Calculated properties

When tricarbonyl(2,3-dimethylbutadiene)ruthenium adsorbed on a full inhibitor layer of (dimethylamino)trimethylsilane (bound by SiMe3(NMe2) → SiC5H14N* + ½ H2; 1.9 per nm²) on Ru (0001), bare (1.57 nm² cell) is calculated with transition-state theory on optB88-vdW//r²SCAN+rVV10 (remark: not checked against measurements; it binds more strongly between the inhibitors; with estimated vibrations), the log10 of the molecular desorption rate constant in s⁻¹ at 150 °C is 11.9.

When trichloro(cyclopentadienyl)hafnium adsorbed on a full inhibitor layer of acetic acid (bound by AcOH + NH2* → C2H3O2* + NH3; 4.3 per nm²) on amorphous Si3N4 with 4.3 NH2 and 4.3 NH per nm² (1.16 nm² cell) is calculated with transition-state theory on rev-vdW-DF2//r²SCAN+rVV10 (remark: not checked against measurements; one patch of a glass that a learned potential made; the slab has a lower form; with estimated vibrations), the log10 of the molecular desorption rate constant in s⁻¹ at 150 °C is 12.5.